Computed values

r2SCAN+U run on Co3Fe8O14(OH)2 (space group Cm) (remark: the magnetic order is undecided) finished: largest atomic moment = 3.99 μB, magnetisation = 0.81 T, lead of parallel spins over the best other order = -76 meV per magnetic atom
HSE06 run on AgMg2(PO4)2 (space group I4cm) finished: largest atomic moment = 0.54 μB, magnetisation = 0.00 T, lead of parallel spins over the best other order = -59 meV per magnetic atom
r2SCAN run on SrCoMnN2 (space group Pmmn) (remark: the magnetic order is undecided) finished: largest atomic moment = 2.65 μB, magnetisation = 0.40 T, size of the spin polarisation at Fermi level = 35 %, lead of parallel spins over the best other order = -16 meV per magnetic atom
r2SCAN run on Fe5Pt (space group P-3m1) finished: largest atomic moment = 3.03 μB, magnetisation = 2.27 T, size of the spin polarisation at Fermi level = 19 %, lead of parallel spins over the best other order = 124 meV per magnetic atom